Ni2PdRu in #123, constrained to the MnPdNi2 lattice; r²SCAN-L; spin polarisation of the electronic states near the Fermi level: -47.02 %; maximum local spin moment: 1.731 μB
AuNi2Si in #123, constrained to the Ni2AuGa lattice; HISS; spin polarisation of the electronic states near the Fermi level: 17.73 %
CrTiNa2Se4 in #10; optB88-vdW; spin polarisation of the electronic states near the Fermi level: 95.26 %; maximum local spin moment: 3.169 μB
CuNiMn in #107; hybrid DFT (HSE06); spin polarisation of the electronic states near the Fermi level: -23.81 %; maximum local spin moment: 4.162 μB
Au4Rh3Pt2 in #42; WC; spin polarisation of the electronic states near the Fermi level: -11.05 %; maximum local spin moment: 0.507 μB
Pt3Ni in #221, constrained to the TaPt3 lattice; hybrid DFT (HSE06) (remark: doubtful); spin polarisation of the electronic states near the Fermi level: -56.41 %
CrTiNa2S4 in #10, constrained to the Na2TiCrSe4 lattice; DFT (PBEsol); spin polarisation of the electronic states near the Fermi level: 97.71 %; maximum local spin moment: 3.078 μB
EuInAlGe2 in P3m1; DFT (r2SCAN); spin polarisation of the electronic states near the Fermi level: 83.26 %; arithmetic mean of the Voigt and Reuss shear moduli: 34.43 GPa; aggregate Young's modulus Y (VRH): 85.75 GPa; elastic tensor component C11: 113.0 GPa; elastic tensor component C12: 37.39 GPa; elastic tensor component C13: 31.14 GPa
Fe2ErSi2 in #139, (001) in-plane biaxial strain of -2%; MS-B86bl; spin polarisation of the electronic states near the Fermi level: -76.30 %; maximum local spin moment: 2.641 μB
PdCoAs in #216, constrained to the RuPdAs lattice; DFT (r2SCAN); spin polarisation of the electronic states near the Fermi level: -19.47 %; maximum local spin moment: 1.438 μB
Ba2CuAuO4 in P4/mmm; DFT (PBEsol); spin polarisation of the electronic states near the Fermi level: -27.73 %; arithmetic mean of the Voigt and Reuss shear moduli: 31.64 GPa; aggregate Young's modulus Y (VRH): 83.29 GPa; elastic tensor component C11: 152.5 GPa; elastic tensor component C12: 51.83 GPa; elastic tensor component C13: 45.44 GPa
ZnAuNd2Si2 in #187; DFT (PBEsol); spin polarisation of the electronic states near the Fermi level: 92.85 %; maximum local spin moment: 3.331 μB
VTl2F6 in #225, uniaxially strained by +1.6% along [111]; SCAN+rVV10; spin polarisation of the electronic states near the Fermi level: 100 %; maximum local spin moment: 1.010 μB
Ir7Fe in #225, pressurized to 10 GPa; DFT (PBEsol) (remark: not the ground state); spin polarisation of the electronic states near the Fermi level: 23.70 %; maximum local spin moment: 2.405 μB
Au4Rh4Pt in #139; hybrid DFT (HSE06); spin polarisation of the electronic states near the Fermi level: -58.15 %; maximum local spin moment: 1.335 μB